DFT results

compound & space group & system & functional & remark & result \\
\hline
Ti$_2$Hf$_5$C$_7$ & C2/m & N substitutional on C (N$_{\mathrm{C}}$) (site 2 of 4), substituted fraction x = 1/21 & r²SCAN & - & lattice constant a 5.587 Å; unit cell dimension b 3.225 Å; c lattice constant 18.44 Å; mean dopant-site bond length (CN = 6) 2.309 Å; volume change per atom -0.312 % \\
MgTl$_2$SiTe$_4$ & I-42m & - & PBEsol & - & incompressibility 27 GPa \\
Ga$_2$Co$_3$Y & P6/mmm & - & PBEsol & - & density of states within about 0.4 eV of the Fermi energy 1.005 states/eV per atom; spin polarisation of the electronic states near the Fermi level -28.15 %; maximum spin magnetic moment on a single atom 0.697 Bohr magnetons \\
GaAgPdPt & P4mm & Pb substitutional on Ga (Pb$_{\mathrm{Ga}}$), substituted fraction x = 1/8 & HSEsol & - & density of states within about 0.4 eV of the Fermi energy 0.209 states/eV per atom \\
Ta3Mo3Al2C4 & P-3m1 & neutral Mo vacancy (3-fold site), 48-atom cell & r²SCAN & - & average outward relaxation of the first-neighbor shell around the defect -0.091 Å; largest displacement of a host atom 0.131 Å \\
MoVTi$_6$C$_4$ & R3m & - & LDA & - & density of states within about 0.4 eV of the Fermi energy 0.777 states/eV per atom \\
Y$_3$LaAs$_4$ & Cmmm & neutral La on the Y site (La$_{\mathrm{Y}}$) (site 1 of 2), simulation box of 32 atoms & PBEsol & - & density of states within about 0.4 eV of the Fermi energy 0.146 states/eV per atom \\
Al$_3$GaAs$_2$Sb$_2$ & Pm & - & r²SCAN & - & ΔE$_f$ -0.40 eV atom⁻¹ \\
Sn$_3$MoVTe$_{10}$ & Cm & - & PBEsol & doubtful: the cell and its end members may not have kept one structure & enthalpy of mixing ΔH$_{mix}$ from the C2/m end members V$_2$Sn$_3$Te$_{10}$ and Mo$_2$Sn$_3$Te$_{10}$ -0.321 meV atom⁻¹ \\
Rh$_6$CaGe$_3$Sb & P$\bar{6}$m2 & Sn substitutional on Ge (Sn$_{\mathrm{Ge}}$), substituted fraction x = 1/9 & HISS & - & density of states within about 0.4 eV of the Fermi energy 0.249 states/eV per atom \\
β-SeO$_2$ & - & H substitutional on O (H$_{\mathrm{O}}$) (site 3 of 3), substituted fraction x = 1/16 & r2SCAN+D3(BJ) & - & net spin magnetization integrated over the cell 1 Bohr magnetons; maximum spin magnetic moment on a single atom 0.204 Bohr magnetons \\
(0001)-oriented Co$_3$Ta surface & P6$_3$/mmc & d$_{slab}$ = 8.2 Å & HSE03 & - & density of states within about 0.2 eV of the Fermi energy 0.230 states/eV per atom; spin polarisation of the electronic states near the Fermi level -17.03 %; maximum spin magnetic moment on a single atom 1.586 Bohr magnetons \\
(11$\bar{2}$0)-oriented SnNiMn surface & P6$_3$/mmc & d$_{slab}$ = 4.3 Å & r²SCAN & - & density of states within about 0.2 eV of the Fermi energy 0.672 states/eV per atom; spin polarisation of the electronic states near the Fermi level -27.94 %; maximum spin magnetic moment on a single atom 4.091 Bohr magnetons \\
Sn$_2$Sr$_4$PO$_7$ & Cmm2 & far configuration & MS0 & - & net spin magnetization integrated over the cell 1.999 Bohr magnetons; maximum spin magnetic moment on a single atom 0.340 Bohr magnetons \\
AlIn$_2$Sc$_4$N$_7$ & Cm & neutral Sc monovacancy (V$_{\mathrm{Sc}}$) (site 1 of 4), simulation box of 42 atoms & LDA & - & maximum spin magnetic moment on a single atom 0.484 Bohr magnetons \\
Ir$_2$Ru$_2$La$_2$AsP$_3$ & C2 & - & HSE06 & - & density of states within about 0.4 eV of the Fermi energy 0.326 states/eV per atom; enthalpy of mixing ΔH$_{mix}$ from the I$\bar{4}$m2 end members LaRuIrAs$_2$ and LaRuIrP$_2$ -1.824 meV atom⁻¹ \\